compound, space group, system, method, remark, result
Sn2NiF6, #147, -, HISS, doubtful, directionally averaged hole effective mass (harmonic mean) 4.102 m_0
Li2CaAg2As2, R-3m, "(11-20) surface, 11.0 Å film", HSE06, -, calculated bandgap energy 0.40 eV
AgCuCdGeSe4, I-4, "Ni substituting for Ag, 1 in 4", PBEsol, -, substitution energy E_sub 0.37 eV
V5W4, #164, "Nb substitutional on W (next to 8 V), 1 in 16", PBEsol, -, substitution energy E_sub 0.36 eV
WCo4, I4/m, -, PBEsol, -, DOS near E_F (about ±0.4 eV) 1.327 states/eV per atom; spin polarization near the Fermi level -17.74 %; max. atomic spin moment m_s 0.883 Bohr magnetons
FeCoGa, #107, "(100) surface plane, 5.7 Å film", PBEsol, -, mean nearest-neighbor separation 2.325 Å; film thickness (nucleus to nucleus) 4.506 Å; smallest interatomic separation 2.302 Å
BaCoSi, #129, "(100) surface plane, 5.8 Å film", PBEsol, -, work function 2.18 eV
Rh3Co4, #166, "(11-20) surface plane, 3.9 Å film", GAM, -, DOS near E_F (about ±0.2 eV) 1.466 states/eV per atom; spin polarization near the Fermi level -68.67 %; max. atomic spin moment m_s 2.102 Bohr magnetons
Ca2CrN3, P-1, "(100) surface, 14.1 Å film", optB86b-vdW, -, EA 2.05 eV
InGaP2, #8, "(010) surface plane, 6.0 Å film", PBEsol, -, surface energy γ 0.80 J/m^2
WMo11, #71, "neutral vacancy on the Mo sublattice (site 1 of 5), 24-atom cell", PBEsol, -, DOS near E_F (about ±0.4 eV) 0.688 states/eV per atom
ScNi2Al2, P4/nmm, "(100) surface, 3.8 Å film", SevenNet-0 (machine-learned potential), -, surface energy γ 1.40 J/m^2
YCuF6, #148, -, HSE06, -, calculated largest E_g near the Fermi energy 5.515 eV; calculated gap between the highest occupied and lowest unoccupied levels 4.002 eV; max. atomic spin moment m_s 1.260 Bohr magnetons
Ir3Ga2Al, #123, "(101) surface plane, 8.6 Å film", optB88-vdW, -, DOS near E_F (about ±0.2 eV) 0.336 states/eV per atom
SrH2PbO2Br2, Cm, "(010) surface, 10.1 Å film", r2SCAN, -, film thickness (nucleus to nucleus) 9.960 Å; smallest interatomic separation 0.961 Å
Ta4NbW5, #123, -, r2SCAN, -, calculated bandgap energy 0.00 eV